Calculated properties

| compound | symmetry | theory | film extinction coefficient at 365 nm | index of refraction of the film at 365 nm |
|---|---|---|---|---|
| beta-ditantalum nitride | - | r²SCAN, with independent particles | 2.69 | 3.00 |
| HgEr4S2 | Cmcm | r²SCAN, with independent particles | 1.73 | 2.06 |
| Nb3ZnS6 | P6322 | r²SCAN, with independent particles | 1.72 | 2.81 |
| Zr2Co2In | P4/mbm | r²SCAN, with independent particles | 3.10 | 2.38 |
| ZnHo6Se4 | Cmcm | r²SCAN, with independent particles | 1.33 | 1.94 |
| Rh4Ca3Ge4 | I-43m | r²SCAN, with independent particles | 1.82 | 2.08 |
| CuAgS3 | C2/c | r²SCAN, with independent particles | 0.69 | 2.52 |
| AcB6 | Pm-3m | r²SCAN, with independent particles | 0.80 | 3.03 |
| GaTi3N | Pm-3m | r²SCAN, with independent particles | 2.82 | 2.10 |
| Cr2Al7Y2Ca4SiO24 | P1 | r²SCAN+U with the gap of HSE06, with independent particles | 0.36 | 1.89 |
| Pd3La4Te | P63/mmc | r²SCAN+rVV10, with independent particles | 1.99 | 2.44 |
| Cu5Pd7La | Imm2 | r²SCAN, with independent particles | 2.99 | 2.22 |
| In3Ag3Mg | R-3 | r²SCAN, with independent particles | 3.32 | 1.28 |
| KScTe4 | P4/nbm | r²SCAN with the gap of HSE06, with independent particles | 1.77 | 2.85 |
| VMo4Si3 | I4/mcm | r²SCAN, with independent particles | 3.13 | 2.98 |
| AlInO2 | R-3m | r²SCAN+rVV10, with independent particles | 1.81 | 2.08 |
| chalcopyrite ZnGeSb2 | - | r²SCAN with the gap of HSE06, with independent particles | 2.08 | 3.67 |
| B2 ScCd | Pm-3m | r²SCAN, with independent particles | 1.80 | 2.29 |
| Zn3Au9Pr | C2/m | r²SCAN, with independent particles | 2.27 | 1.81 |
| GaSc3O6 | R-3 | r²SCAN with the gap of HSE06, with independent particles | 0.00 | 2.05 |
| InHo2Te | Cmcm | r²SCAN+rVV10, with independent particles | 1.45 | 2.58 |
| Pd4Rh2Nd2B | P4/mmm | r²SCAN, with independent particles | 2.77 | 2.82 |
| Cu3SiS4 | I-42m | r²SCAN, with independent particles | 0.29 | 3.01 |
| MnRb3H5 | I4/mcm | r²SCAN with the gap of HSE06, with independent particles | 0.00 | 1.82 |